Within transition-state theory on optB88-vdW//r2SCAN+rVV10, the reaction RuO4 → RuO3* + O* at a full inhibitor layer of butylamine (bound by BuNH2 → C4H10N* + ½ H2; 2.5 per nm²) on clean Ru(0001) (A = 1.57 nm², P = 10 Pa) (remark: not checked against measurements; from a constrained structure, not a true saddle; its electronic state is in doubt; with estimated vibrations) is found to have an Arrhenius activation energy for reaction from the adsorbed state (250 °C) of 0.51 eV, a log k (base 10, k in s⁻¹) for the surface reaction from the adsorbed state at 250 °C of 8.3, a common logarithm of the rate coefficient for the reverse process (per second) at 250 °C of 9.4 and a log10(r_fwd / s⁻¹) per site at 250 °C, reverse reaction neglected of 4.3. Within rev-vdW-DF2, the transition state for diffusion of F into the Si-terminated CoSi2(111) surface (2.0 F atoms/nm², between its most stable site on the surface and that up to 2.58 Å deep) (remark: the saddle leads to a state with a displaced host atom) is found to have a largest shift in a host atom's position of 2.12 Å and an elastic strain energy stored in the host lattice of 3.14 eV. Within r2SCAN on r2SCAN+rVV10 geometries, a C atom (in C6H18N3Zr; bonded to 3 H and N; one of 6 alike) of the adsorbed product of the step O-H* + Zr(NMe2)4 → O-Zr(NMe2)3* + HNMe2 on hydroxylated monoclinic ZrO2 (-111) facet with 4.5 μ-OH groups per nm² (θ = 0.75 nm⁻²) (remark: the product may have lower forms) is found to have a Bader effective charge of carbon in the ground state of 0.34 e, a Bader charge of C with the core hole (hole charge included) of -0.77 e, a Bader electron gain ΔN of the adsorbate in response to core ionization (overestimates the transferred charge) of 0.16 and a range of initial-state C 1s core-level shifts among like atoms (max − min) of 0.33 eV. An O atom (bonded to 3 In and 1 Zn; 2.64 Å from the defect) at an O vacancy (charge +2; the missing O was bonded to 2 In and 1 Ga; nearest metals In at 2.5 Å, In at 2.6 Å, Ga at 2.6 Å, Ga at 3.2 Å and Zn at 3.2 Å) in amorphous InGaZnO4 (cooled at 3 K/ps) was studied in r2SCAN (remark: such values missed their lab check; a learned potential made the glass), where its nuclear quadrupole coupling constant C_Q of ¹⁷O equals -3.99 MHz and its asymmetry parameter η of the electric field gradient tensor equals 0.33.